PInO3 in Pnma; DFT-r2SCAN; V/N 12.1 Å^3/atom
SnB2MoO6 in R-3; DFT-r2SCAN; ΔE_f -2.09 eV per atom
half-Heusler ZrPdPb; DFT-r2SCAN; ΔE_f -0.65 eV per atom
ruthenocene (C10H10Ru); LAK; hole eff. mass (directional harmonic avg.) 4.965 mₑ
manganese silicide (MnSi) in Pm-3m; DFT-PBEsol; mean density of states in a window of roughly ±0.2 eV centred on E_F 0.969 states/eV per atom; average electron speed at the Fermi level 3.949 10⁵ m/s
La2Al2Pb3Ge in P3m1; DFT-HSE06; calculated E_gap 0.00 eV
Mg4NiRhFe2Sb4 in I222; PET-OMat-S (machine-learned potential); ΔE_f -0.27 eV per atom
LaPb2TaO6 in I4/m; DFT-r2SCAN; hole eff. mass (directional harmonic avg.) 0.663 mₑ
Ta2Hf3CrN6 in C2/m, on the lattice of Ta2W3CrN6; BEEF-vdW; mean density of states in a window of roughly ±0.4 eV centred on E_F 0.370 states/eV per atom
Ag6AsPO8 in R3, -3% biaxial strain in the (10-10) plane; DFT-r2SCAN; lattice parameter c 10.26 Å; mass density 6.592 g/cm^3; avg. NN distance r_NN 1.864 Å; minimum first-shell coordination distance d_min of Ag 2.236 Å; distance from silver to the furthest atom in its first coordination sphere 2.605 Å; perpendicular strain ε_⊥ along the (10-10) normal 4.755 %
CoPd7 in Fm-3m; TM; mean density of states in a window of roughly ±0.2 eV centred on E_F 1.569 states/eV per atom; spin polarisation of the electronic states near the Fermi level -60.31 %; largest local magnetic moment (spin contribution) 2.209 Bohr magnetons
WCl3Br in C2/m, at 0.5 GPa; HSE06+D3 (remark: doubtful); calculated E_gap 1.18 eV
Gd6CoTe2 in P-62m; MACE-MPA-0 (machine-learned potential); bulk modulus B 59 GPa
Ba3Mg3In2Ga in P-62m, +3% biaxial strain in the (11-20) plane; AM05; mean density of states in a window of roughly ±0.2 eV centred on E_F 0.926 states/eV per atom
copper monoxide (CuO) in R3m; LAK; calculated E_gap 0.00 eV
Pt3AgIn2 in P4/mmm; PET-MAD-S 1.6 (machine-learned potential); ΔE_f -0.36 eV per atom
Nb4Ni3PtSi8 in I-42m; N12 (remark: doubtful: it includes the strain energy of another functional's geometry); ΔE_f -0.79 eV per atom
In2GaBNP3 in P1, +1% biaxial strain in the (010) plane; SevenNet-0+D3(BJ) (machine-learned potential); V/N 17.6 Å^3/atom
InAl2As3 in Imm2, +2% uniaxial strain along [001], other dimensions held; HSE06@PBE; calculated minimum vertical band gap 1.626 eV
ordered In0.5Ga0.5Se0.5Te0.5 in R3m; r2SCAN+D3(BJ); V/N 30.0 Å^3/atom
BaSrSi4 in P6/mmm; HSEsol; mean density of states in a window of roughly ±0.4 eV centred on E_F 0.426 states/eV per atom
Cr2Fe in P-3m1; DFT-PBEsol; magnetization M 0.72 μB per atom
InGa6As4Sb3 in Cm; DFT-r2SCAN; a-axis length 13.94 Å; unit cell dimension b 4.190 Å; lattice parameter c 12.56 Å; mass density 5.451 g/cm^3; avg. NN distance r_NN 2.514 Å; β angle of the conventional unit cell 95.59 °
Ba4SrMgN2Bi2 in Cmmm; SevenNet-0 (machine-learned potential); ΔE_f -0.79 eV per atom